Calculated properties

r²SCAN+rVV10 with HSE06 band edges run on rhombohedral Ca₈AsP₃I₄ (#166), substitutional praseodymium impurity at the calcium site, Wyckoff position 6c at (0, 0, 0.27), growth conditions giving the defect its lowest formation energy (remark: further charges may be stable) finished: formation energy in the +1 charge state with the Fermi level at the valence band maximum = -1.45 eV, formation energy in the -2 charge state with the Fermi level at the valence band maximum = 6.06 eV
r²SCAN+rVV10 run on orthorhombic InAsS₃(103) (#62), S termination above As, S, 2 S, InS₂ and As finished: surface relaxation Δz of the outer S atoms (relative to the slab center, outward positive) = 0.32 Å
DFT-r2SCAN run on monoclinic ZnNi₂O₃(O₂) (#12), (20-1) surface, O termination above Ni finished: E_surf = 0.48 J m-2
DFT-r2SCAN run on orthorhombic Y₃Pd(100) (#62), 2 Y termination above Pd finished: E_surf = 1.25 J m-2